AuMn (Pm-3m): calculated and measured properties

Lattice constant a: calculated: GGA-PBEsol 3.137 Å; DFT-LDA 3.091 Å | measured: 3.255 Å (β, CsCl type)